Simulation summary

Crystal; System; Theory; Remark; Result
amorphous oxide with a metal composition of In:Ga:Zn = 1:1:2; "O atom (bonded to 1 In, 1 Ga and 2 Zn; 2.99 Å from the defect) at interstitial H (charge +1; as a hydroxyl; nearest metals Zn at 2.4 Å, Zn at 2.4 Å, Zn at 2.5 Å, In at 2.7 Å and Zn at 2.8 Å)"; HSE06 on r2SCAN geometries; "such values missed their lab check; a learned potential made the glass; includes a lasting rearrangement of the glass; the sign means little, as η is near 1"; ¹⁷O quadrupolar coupling constant C_Q 1.58 MHz
amorphous Ga-Zn mixed oxide with a molar Ga-to-Zn ratio of 1:2; "O atom (bonded to 2 Ga and 1 Zn; 3.02 Å from the defect) at interstitial H (charge -1; as H on metal; nearest metals Ga at 1.6 Å, Zn at 1.7 Å, Zn at 2.8 Å, Ga at 3.1 Å and Zn at 3.4 Å)"; HSE06 on r2SCAN geometries; "such values missed their lab check; a learned potential made the glass; usually not the lowest form at this charge; includes a lasting rearrangement of the glass"; ¹⁷O quadrupolar coupling constant C_Q 5.40 MHz
amorphous Ga-Zn mixed oxide with a molar Ga-to-Zn ratio of 1:5; "O atom (bonded to 4 Zn; 2.59 Å from the defect) at an O vacancy holding one H (charge -1; as H on metal; the missing O was bonded to 2 Ga and 1 Zn; nearest metals Ga at 1.4 Å, Ga at 1.6 Å, Zn at 1.7 Å, Zn at 3.2 Å and Zn at 3.3 Å)"; DFT (r2SCAN); "such values missed their lab check; a learned potential made the glass; it may ionize in a larger cell; metals trap two of the electrons, and in HSE06 such forms are almost never as stable as charge +1"; "¹⁷O quadrupolar coupling constant C_Q -2.18 MHz; electric field gradient asymmetry parameter 0.63"
amorphous oxide with a metal composition of In:Ga:Zn = 3:1:1; O atom (bonded to 4 In at 2.15 to 2.26 Å), sample 7, generated by quenching, no defect introduced; HSE06 on r2SCAN geometries; "such values missed their lab check; a learned potential made the glass"; ¹⁷O quadrupolar coupling constant C_Q -1.83 MHz
amorphous oxide with a metal composition of In:Ga:Zn = 1:2:1; O atom (bonded to 1 In and 2 Ga at 1.85 to 2.13 Å), sample 7, generated by quenching, no defect introduced; DFT (r2SCAN); "such values missed their lab check; a learned potential made the glass"; "¹⁷O quadrupolar coupling constant C_Q 4.47 MHz; electric field gradient asymmetry parameter 0.80"
amorphous Ga-Zn mixed oxide with a molar Ga-to-Zn ratio of 1:1; "O atom (bonded to 3 Ga; 3.07 Å from the defect) at an O vacancy (charge 0; the missing O was bonded to 1 Ga and 3 Zn; nearest metals Zn at 1.6 Å, Ga at 1.6 Å, Zn at 1.8 Å, Ga at 3.0 Å and Zn at 3.0 Å)"; DFT (r2SCAN); "such values missed their lab check; a learned potential made the glass"; "¹⁷O quadrupolar coupling constant C_Q 5.76 MHz; electric field gradient asymmetry parameter 0.52"
amorphous oxide with a metal composition of In:Ga:Zn = 1:4:1; O atom (bonded to 2 Ga and 2 Zn at 1.86 to 2.22 Å), sample 5, generated by quenching, no defect introduced; DFT (r2SCAN); "such values missed their lab check; a learned potential made the glass"; "¹⁷O quadrupolar coupling constant C_Q 3.81 MHz; electric field gradient asymmetry parameter 0.56"
amorphous In-Zn oxide (In:Zn = 2:1); O atom (bonded to 4 In at 2.08 to 2.40 Å), defect-free, quenched sample 3; HSE06 on r2SCAN geometries; "such values missed their lab check; a learned potential made the glass"; ¹⁷O quadrupolar coupling constant C_Q 2.24 MHz
amorphous oxide with a metal composition of In:Ga:Zn = 2:1:3; "O atom (bonded to 3 In and 1 Zn; 2.82 Å from the defect) at an O vacancy (charge 0; the missing O was bonded to 2 In, 1 Ga and 1 Zn; nearest metals In at 1.7 Å, Zn at 1.9 Å, Ga at 2.1 Å, In at 2.7 Å and Zn at 3.7 Å)"; HSE06 on r2SCAN geometries; "such values missed their lab check; a learned potential made the glass"; ¹⁷O quadrupolar coupling constant C_Q 5.12 MHz
amorphous In-Ga mixed oxide with a molar In-to-Ga ratio of 2:1; "O atom (bonded to 3 In; 3.14 Å from the defect) at an O vacancy (charge 0; the missing O was bonded to 2 In and 1 Ga; nearest metals In at 1.9 Å, In at 2.1 Å, Ga at 2.2 Å, In at 3.6 Å and In at 3.6 Å)"; HSE06 on r2SCAN geometries; "such values missed their lab check; a learned potential made the glass; it may ionize in a larger cell"; ¹⁷O quadrupolar coupling constant C_Q 6.31 MHz
amorphous oxide with a metal composition of In:Ga:Zn = 4:2:3; "O atom (bonded to 2 In and 2 Zn; 3.91 Å from the defect) at an O vacancy with one H 2.2 Å away (charge -1; as H on metal; the missing O was bonded to 2 In and 2 Ga; the metals nearest to the vacant site are In at 1.5 Å, Zn at 1.7 Å, In at 2.3 Å, Ga at 2.8 Å and Ga at 3.7 Å)"; HSE06 on r2SCAN geometries; "such values missed their lab check; a learned potential made the glass; metals trap two of the electrons, and in HSE06 such forms are almost never as stable as charge +1"; ¹⁷O quadrupolar coupling constant C_Q 2.74 MHz
amorphous In-Ga-Zn oxide (In:Ga:Zn = 1:3:2); "O atom (bonded to 1 In, 1 Ga and 2 Zn; 3.05 Å from the defect) at an O vacancy (charge +2; the missing O was bonded to 1 In and 2 Ga; nearest metals In at 2.2 Å, Ga at 2.4 Å, Ga at 2.8 Å, Ga at 2.9 Å and Zn at 3.0 Å)"; LAK on r2SCAN geometries; "such values missed their lab check; a learned potential made the glass"; ¹⁷O quadrupolar coupling constant C_Q 1.91 MHz
Ga2O3 (amorphous); "O atom (bonded to 3 Ga; 2.88 Å from the defect) at an O vacancy (charge +2; the missing O was bonded to 3 Ga; nearest metals Ga at 1.9 Å, Ga at 1.9 Å, Ga at 2.0 Å, Ga at 3.1 Å and Ga at 3.2 Å)"; DFT (r2SCAN); "such values missed their lab check; a learned potential made the glass"; "¹⁷O quadrupolar coupling constant C_Q 5.63 MHz; electric field gradient asymmetry parameter 0.33"
amorphous oxide with a metal composition of In:Ga:Zn = 3:2:1; "O atom (bonded to 2 In, 1 Ga and 1 Zn; to 2 In and 1 Ga without the defect; 3.28 Å from the defect) at an O vacancy (charge 0; the missing O was bonded to 2 In, 1 Ga and 1 Zn; nearest metals Zn at 1.5 Å, Ga at 1.7 Å, In at 2.2 Å, In at 2.7 Å and In at 3.2 Å)"; LAK on r2SCAN geometries; "such values missed their lab check; a learned potential made the glass"; ¹⁷O quadrupolar coupling constant C_Q 3.48 MHz
InGaZnO4 (amorphous); "O atom (bonded to 1 Ga and 2 Zn; 3.88 Å from the defect) at an O vacancy with one H 2.7 Å away (charge -1; as H on metal; the missing O was bonded to 1 In and 3 Zn; the metals nearest to the vacant site are In at 1.4 Å, Zn at 2.2 Å, Zn at 2.4 Å, Zn at 3.0 Å and In at 3.2 Å)"; DFT (r2SCAN); "such values missed their lab check; a learned potential made the glass; metals trap two of the electrons, and in HSE06 such forms are almost never as stable as charge +1; includes a lasting rearrangement of the glass"; "¹⁷O quadrupolar coupling constant C_Q 4.80 MHz; electric field gradient asymmetry parameter 0.07"
amorphous oxide with a metal composition of In:Ga:Zn = 5:1:3; "O atom (bonded to 2 In, 1 Ga and 1 Zn; 2.95 Å from the defect) at an O vacancy holding two H (charge +2; as one H on metal and a hydroxyl; the missing O was bonded to 2 In, 1 Ga and 1 Zn; nearest metals In at 2.2 Å, Zn at 2.2 Å, In at 2.3 Å, Ga at 2.3 Å and In at 3.4 Å)"; HSE06 on r2SCAN geometries; "such values missed their lab check; a learned potential made the glass"; ¹⁷O quadrupolar coupling constant C_Q -2.27 MHz
amorphous In-Ga mixed oxide with a molar In-to-Ga ratio of 1:1; "O atom (bonded to 1 In and 2 Ga; to 3 Ga without the defect; 1.50 Å from the defect) at an O vacancy (charge +2; the missing O was bonded to 1 In and 2 Ga; nearest metals Ga at 1.7 Å, Ga at 1.8 Å, In at 2.1 Å, Ga at 2.9 Å and Ga at 3.2 Å)"; DFT (r2SCAN); "such values missed their lab check; a learned potential made the glass; includes a lasting rearrangement of the glass"; "¹⁷O quadrupolar coupling constant C_Q 3.93 MHz; electric field gradient asymmetry parameter 0.54"
amorphous Ga-Zn oxide (Ga:Zn = 5:1); "O atom (bonded to 3 Ga and 1 Zn; 3.34 Å from the defect) at an O vacancy holding one H (charge +1; as H on metal; the missing O was bonded to 3 Ga; nearest metals Ga at 1.8 Å, Ga at 1.8 Å, Ga at 2.0 Å, Zn at 2.9 Å and Ga at 3.0 Å)"; HSE06 on r2SCAN geometries; "such values missed their lab check; a learned potential made the glass"; ¹⁷O quadrupolar coupling constant C_Q 2.69 MHz
amorphous In-Zn mixed oxide with a molar In-to-Zn ratio of 5:1; "O atom (bonded to 3 In; 3.01 Å from the defect) at an O vacancy holding one H (charge -1; as H on metal; the missing O was bonded to 3 In; nearest metals In at 1.7 Å, In at 1.9 Å, In at 2.3 Å, Zn at 3.0 Å and In at 3.8 Å)"; LAK on r2SCAN geometries; "such values missed their lab check; a learned potential made the glass; it may ionize in a larger cell; metals trap two of the electrons, and in HSE06 such forms are almost never as stable as charge +1"; ¹⁷O quadrupolar coupling constant C_Q 3.59 MHz
amorphous oxide with a metal composition of In:Ga:Zn = 1:3:6; "O atom (bonded to 1 Ga and 2 Zn; 3.38 Å from the defect) at interstitial H (charge -1; as H on metal; nearest metals Zn at 1.7 Å, Zn at 1.7 Å, Ga at 2.9 Å, Zn at 3.1 Å and Ga at 3.4 Å)"; LAK on r2SCAN geometries; "such values missed their lab check; a learned potential made the glass; usually not the lowest form at this charge"; ¹⁷O quadrupolar coupling constant C_Q 4.54 MHz
amorphous In-Ga mixed oxide with a molar In-to-Ga ratio of 3:1; O atom (bonded to 2 In and 1 Ga at 1.85 to 2.22 Å), sample 5, generated by quenching, no defect introduced; HSE06 on r2SCAN geometries; "such values missed their lab check; a learned potential made the glass"; ¹⁷O quadrupolar coupling constant C_Q 5.91 MHz
amorphous Ga-Zn mixed oxide with a molar Ga-to-Zn ratio of 2:1; O atom (bonded to 2 Ga and 1 Zn at 1.84 to 1.90 Å), sample 4, generated by quenching, no defect introduced; DFT (r2SCAN); "such values missed their lab check; a learned potential made the glass"; "¹⁷O quadrupolar coupling constant C_Q 4.00 MHz; electric field gradient asymmetry parameter 0.08"
amorphous In-Ga mixed oxide with a molar In-to-Ga ratio of 1:2; "O atom (neighbours Ga at 1.81 Å (which has 4 O), Ga at 1.87 Å (4 O), In at 2.17 Å (4 O); 2.36 Å from the defect) at interstitial H (charge -1; as H on metal; nearest metals Ga at 1.8 Å, In at 2.0 Å, In at 2.7 Å, Ga at 3.2 Å and In at 3.4 Å)"; LAK on r2SCAN geometries; "such values missed their lab check; a learned potential made the glass; usually not the lowest form at this charge"; "¹⁷O quadrupolar coupling constant C_Q 4.58 MHz; electric field gradient asymmetry parameter 0.44"
amorphous oxide with a metal composition of In:Ga:Zn = 2:3:1; O atom (bonded to 1 In, 2 Ga and 1 Zn at 1.94 to 2.30 Å), sample 6, generated by quenching, no defect introduced; HSE06 on r2SCAN geometries; "such values missed their lab check; a learned potential made the glass"; ¹⁷O quadrupolar coupling constant C_Q 2.66 MHz
amorphous In-Zn mixed oxide with a molar In-to-Zn ratio of 1:1; "O atom (bonded to 3 In and 1 Zn; 3.72 Å from the defect) at interstitial H (charge -1; as H on metal; nearest metals Zn at 1.7 Å, Zn at 1.7 Å, Zn at 2.1 Å, In at 3.4 Å and Zn at 3.5 Å)"; DFT (r2SCAN); "such values missed their lab check; a learned potential made the glass; usually not the lowest form at this charge; includes a lasting rearrangement of the glass; the sign means little, as η is near 1"; "¹⁷O quadrupolar coupling constant C_Q 2.28 MHz; electric field gradient asymmetry parameter 0.93"
amorphous In-Zn mixed oxide with a molar In-to-Zn ratio of 1:5; "O atom (neighbours Zn at 1.98 Å (which has 4 O), Zn at 2.01 Å (4 O), Zn at 2.02 Å (4 O), Zn at 2.14 Å (4 O), Zn at 2.24 Å (4 O); 2.37 Å from the defect) at an O vacancy (charge +2; the missing O was bonded to 4 Zn; nearest metals Zn at 1.7 Å, Zn at 2.4 Å, Zn at 2.7 Å, Zn at 2.9 Å and In at 3.1 Å)"; DFT (r2SCAN); "such values missed their lab check; a learned potential made the glass; includes a lasting rearrangement of the glass"; "¹⁷O quadrupolar coupling constant C_Q 1.61 MHz; electric field gradient asymmetry parameter 0.74"
amorphous In-Zn mixed oxide with a molar In-to-Zn ratio of 1:3; "O atom (bonded to 4 Zn; 3.32 Å from the defect) at an O vacancy holding one H (charge -1; as H on metal; the missing O was bonded to 3 In and 1 Zn; nearest metals Zn at 1.8 Å, In at 1.9 Å, Zn at 2.0 Å, In at 2.8 Å and In at 3.7 Å)"; LAK on r2SCAN geometries; "such values missed their lab check; a learned potential made the glass; it may ionize in a larger cell; metals trap two of the electrons, and in HSE06 such forms are almost never as stable as charge +1; includes a lasting rearrangement of the glass"; ¹⁷O quadrupolar coupling constant C_Q 1.77 MHz
amorphous oxide with a metal composition of In:Ga:Zn = 4:1:1; "O atom (bonded to 3 In and 1 Zn; 2.79 Å from the defect) at an O vacancy holding one H (charge -1; as H on metal; the missing O was bonded to 3 In; nearest metals In at 1.4 Å, In at 2.2 Å, In at 2.6 Å, In at 3.6 Å and Ga at 3.8 Å)"; DFT (r2SCAN); "such values missed their lab check; a learned potential made the glass; metals trap two of the electrons, and in HSE06 such forms are almost never as stable as charge +1; includes a lasting rearrangement of the glass; the sign means little, as η is near 1"; "¹⁷O quadrupolar coupling constant C_Q 2.77 MHz; electric field gradient asymmetry parameter 0.95"
amorphous In-Zn oxide (In:Zn = 1:2); "O atom (bonded to 2 In and 2 Zn; 2.97 Å from the defect) at interstitial H (charge +1; as a hydroxyl; nearest metals Zn at 2.4 Å, Zn at 2.5 Å, Zn at 2.5 Å, In at 2.6 Å and Zn at 2.6 Å)"; DFT (r2SCAN); "such values missed their lab check; a learned potential made the glass"; "¹⁷O quadrupolar coupling constant C_Q 2.29 MHz; electric field gradient asymmetry parameter 0.42"
In2O3 (amorphous); "O atom (bonded to 4 In; 3.97 Å from the defect) at interstitial H (charge -1; as a hydroxyl; nearest metals In at 2.4 Å, In at 2.6 Å, In at 2.6 Å, In at 2.9 Å and In at 2.9 Å)"; DFT (r2SCAN); "such values missed their lab check; a learned potential made the glass; it may ionize in a larger cell; metals trap two of the electrons, and in HSE06 such forms are almost never as stable as charge +1; includes a lasting rearrangement of the glass; the sign means little, as η is near 1"; "¹⁷O quadrupolar coupling constant C_Q -1.57 MHz; electric field gradient asymmetry parameter 0.96"